Computed values

tetragonal Pd4Cu4Au [I4/mmm, No. 139] was studied in r²SCAN, where its asymmetry parameter of the electric field gradient at Pd equals 0.78.
Within r2SCAN+rVV10, tetragonal cerium antimonide [P4/mmm, No. 123] is found to have an asymmetry parameter of the electric field gradient at Sb of 0.02.
Within r²SCAN, CrCoPt2 [I4/mmm] is found to have an asymmetry parameter of the electric field gradient at Co of 0.87.
Within r²SCAN, LaSc2NiIr2Sn3 [Amm2] is found to have an asymmetry parameter of the electric field gradient at La of 0.72.
Within r²SCAN, La5RhIr2 [Cmcm] is found to have an asymmetry parameter of the electric field gradient at Rh of 0.16, a main component Vzz of the EFG tensor at Ir of -8.10 ×10²¹ V/m², an asymmetry parameter of the electric field gradient at Ir of 0.14, a magnitude of the Ir quadrupole coupling constant of 160 MHz and a highest zero-field quadrupole resonance frequency of the Ir nuclei of 80.2 MHz.
orthorhombic LaIr2Si4 [Pnma, No. 62] was studied in r²SCAN, where its asymmetry parameter of the electric field gradient at La equals 0.14.
Within r²SCAN, orthorhombic Y3Zn3Ga [Imm2, No. 44] is found to have an asymmetry parameter of the electric field gradient at Ga of 0.15.
orthorhombic RbHgPuS3 [Cmcm, No. 63] was studied in r2SCAN+rVV10, where its asymmetry parameter of the electric field gradient at Rb equals 0.12, its main component Vzz of the EFG tensor at Hg equals -26.1 ×10²¹ V/m² and its asymmetry parameter of the electric field gradient at Hg equals 0.21.